{"compound": "zinc-blende GeSi", "system": "indium incorporated on the silicon sublattice", "method": "DD-RSH-CAM", "remark": "a further charge may be stable; this method missed its lab check", "maximum stable charge state [e]": 0.00, "lowest stable charge state [e]": -1}
{"compound": "alpha-quartz SiO₂", "space_group": "P3₂21, #154", "system": "potassium interstitial, lowest-energy structure taken separately for each charge", "method": "r²SCAN", "remark": "a doubtful state; depends on the cell's size; not checked against measurements", "relaxation volume of the defect with charge -1, electron chemical potential at the VBM [Å³]": 56.1, "V_rel (q = -1, E_F = CBM) [Å³]": 41.2, "rate of change of the formation energy with equibiaxial tensile strain in (001), charge -1, Fermi level at the top of the valence band [meV/%]": -277, "lowest slope of formation energy vs. tensile strain among defect orientations, uniaxial stress along [100], charge -1, Fermi level at the valence band maximum [meV/%]": -172, "upper limit over orientations of the formation energy vs. tensile strain slope, uniaxial stress along [100], charge -1, Fermi energy at the valence band edge [meV/%]": -64}
{"compound": "p(2×2) asymmetric-dimer model of clean Si(100)", "system": "one impact of a neutral 15 eV Ar atom, launched straight down at a 0 K slab, toward a spot 0.1 Å from the highest Si atom, on a line 0.10 Å from a top Si and 1.82 Å from another Si 1.4 Å below the top, depths counted down from the highest host atom, negative values lying above it", "method": "r²SCAN molecular dynamics", "remark": "one trajectory, not a mean", "instantaneous slab kinetic energy (t = 1.3 fs) [eV]": 0.00, "instantaneous slab kinetic energy (t = 8.9 fs) [eV]": 0.00, "instantaneous slab kinetic energy (t = 16.7 fs) [eV]": 0.03, "instantaneous slab kinetic energy (t = 24.9 fs) [eV]": 0.43, "instantaneous slab kinetic energy (t = 32.5 fs) [eV]": 3.82, "instantaneous slab kinetic energy (t = 36.9 fs) [eV]": 7.74}
{"compound": "gas-phase reaction AlH2Me → AlHMe + H", "method": "a collision-limit estimate on CCSD(T)//PBE0-D3(BJ)", "remark": "not checked against measurements", "log10 of an upper bound on the high-pressure rate constant in s⁻¹ at 200 °C": -22.2, "log10 of an upper bound on the high-pressure rate constant in s⁻¹ at 300 °C": -15.3, "log10 of an upper bound on the high-pressure rate constant in s⁻¹ at 400 °C": -10.5}
{"compound": "gaseous bis(acetylacetonato)platinum (Pt(acac)2)", "system": "Pt atom (bonded to 4 O), isolated-molecule calculation", "method": "RPBE ΔSCF on r²SCAN+rVV10 geometries", "remark": "its lab check passed, but lacked some of these elements; less sure for a transition metal in a compound", "core-level Pt 4f7/2 binding-energy shift (relative to Pt bonded to 8 C in gaseous Pt(MeCp)Me3) [eV]": -0.72}
{"compound": "amorphous In-Zn oxide (In:Zn = 1:3)", "system": "In atom (neighbours O at 2.04, 2.04, 2.11 and 2.22 Å; nearest metal Zn at 2.96 Å; 2.32 Å from the defect) at an O vacancy (charge +1; the missing O was bonded to 2 In and 1 Zn; nearest metals Zn at 1.8 Å, In at 2.2 Å, In at 2.3 Å, Zn at 3.2 Å and Zn at 3.3 Å)", "method": "HSE06 on r²SCAN geometries", "remark": "not checked against measurements; a learned potential made the glass; it may ionize in a larger cell; this method's Ga and In couplings were 30 to 70% too small in two measured radicals; the isotropic part lacks core polarization; this form is never the stable one in HSE06", "isotropic hyperfine constant A_iso of ¹¹⁵In [MHz]": 155, "principal ¹¹⁵In hyperfine coupling constant of least magnitude [MHz]": 144, "¹¹⁵In A-tensor principal value (middle by absolute value) [MHz]": 145, "A_max(¹¹⁵In) (hyperfine principal value of largest magnitude) [MHz]": 175}
{"compound": "surface reaction CH₃CH₂C(O)CHCCHCHCH(ads) + O(ads) → CH₃CHC(O)CHCCHCHCH(ads) + OH(ads) on Ru(0001)", "method": "rev-vdW-DF2", "remark": "not checked against measurements", "reaction energy relative to isolated adsorbed species, without coadsorbate interactions [eV]": 0.14}
{"compound": "substitutional Al at the Ni site 0.3 Å below the Ni/Si-terminated NiSi(111) surface", "system": "axes chosen so that b < a < c", "method": "r²SCAN+rVV10 on rescaled rev-vdW-DF2 geometries", "remark": "the same calculation in rev-vdW-DF2 missed its lab check on pure metals", "substitution energy ΔE_sub (Al source: solid Al, Ni sink: bulk ferromagnetic Ni) [eV]": 0.79, "segregation energy ΔE_seg referenced to a like site 4.0 Å beneath the surface (negative values favour this site) [eV]": -1.23}
{"compound": "clean Si0.75Ge0.25(001)-2×1", "system": "reaction Si2H6(g) → Si2H5* + H* (dissociative adsorption) at the two atoms of one dimer (bare Si and bare Si), 2.41 nm² cell", "method": "transition-state theory on HSE06-D3(BJ)//r²SCAN+rVV10", "remark": "r2SCAN+rVV10 missed its lab check on barriers; one random arrangement of the alloy", "log10 k (s⁻¹) for barrier crossing from the adsorbed state, 1000 °C": 10.6}
{"compound": "amorphous InGaZnO4", "system": "O atom (bonded to 2 In, 1 Ga and 1 Zn; 2.95 Å from the defect) at an O vacancy (charge +2; the missing O was bonded to 2 In and 2 Ga; nearest metals Ga at 2.2 Å, In at 2.3 Å, Ga at 2.3 Å, In at 2.7 Å and Zn at 3.0 Å)", "method": "r²SCAN", "remark": "such values missed their lab check; a learned potential made the glass; includes a lasting rearrangement of the glass", "¹⁷O quadrupolar coupling constant C_Q [MHz]": 1.39, "EFG asymmetry parameter η": 0.71}
{"compound": "bare Cu(111) slab", "system": "reaction SiMe2(C2H4CF3)(NMe2) → C7H15F3NSi* + H* (by C-H scission; SiMe2(C2H4CF3)(NMe2) = (dimethylamino)dimethyl(3,3,3-trifluoropropyl)silane), 10 Pa gas pressure, 0.88 nm² cell", "method": "transition-state theory on r²SCAN+rVV10", "remark": "this method missed its lab check on sticking probabilities; crowded by its periodic images", "Arrhenius activation energy for reaction from the adsorbed state (250 °C) [eV]": 0.89, "lg(A/s⁻¹) for the forward reaction of the adsorbed reactant, T = 250 °C": 13.4, "decadic logarithm of the rate coefficient in s⁻¹ for reaction out of the adsorbed state at 250 °C": 4.8, "log10(k_−1/s⁻¹) for the reverse step at 250 °C": 10.4, "log10 of the fraction of impinging molecules that react at 250 °C": -4.2}
{"compound": "3C-SiC (space group F-43m) with 1.56% of the Si atoms replaced by P (7.6×10²⁰ cm⁻³)", "system": "periodic dopants in the neutral charge state, lattice vectors of the r2SCAN-relaxed undoped host, spin-orbit effects omitted", "method": "TASK on r²SCAN geometries", "remark": "not checked against measurements", "number of free electrons per dopant atom": 1}
{"compound": "Pd adatom on freestanding monolayer 1T-SnS₂", "method": "dielectric-dependent range-separated hybrid r²SCAN", "preferred charge state when the Fermi level lies at the middle of the band gap [e]": 0.00, "highest stable charge state [e]": 2, "most negative stable charge state [e]": 0.00}
{"compound": "amorphous In-Ga-Zn oxide (In:Ga:Zn = 2:3:1)", "system": "O atom (bonded to 1 In, 1 Ga and 2 Zn; 3.56 Å from the defect) at interstitial H (charge +1; as a hydroxyl; nearest metals Ga at 2.4 Å, Zn at 2.8 Å, In at 2.8 Å, In at 3.4 Å and In at 3.5 Å)", "method": "HSE06 on r²SCAN geometries", "remark": "such values missed their lab check; a learned potential made the glass", "¹⁷O quadrupolar coupling constant C_Q [MHz]": -4.48}
{"compound": "perovskite SrTiO3 with 1 Hf for Ti in 4 formula units", "system": "(111) film at +2% biaxial strain, space group P1, pseudocubic axes a ≤ b ≤ c", "method": "PBEsol", "remark": "not checked against measurements; for one orientation of the dopants; omits the quantum motion that keeps real SrTiO3 non-polar; includes local shifts around the defects", "average polar displacement of Ti along a [Å]": 0.072, "avg. Ti polar shift ∥ b [Å]": 0.071, "site-averaged Ti polar displacement δ_c [Å]": 0.099}
{"compound": "Br-atom loss on electron ionization of gaseous SeBr₂ (products: SeBr⁺ + Br + 2 e⁻)", "method": "B2GP-PLYP-D3(BJ)//ωB97X-D3(BJ)", "remark": "not checked against measurements", "0 K thermochemical threshold energy [eV]": 11.00}